Formula & Symmetry & Functional & n$_{⊥c}$ (λ = 589 nm) & Refractive index along the c axis at 589 nm \\
\hline
KPb & I41/acd & r2SCAN shifted to the HSE06 gap & 3.70 & 3.13 \\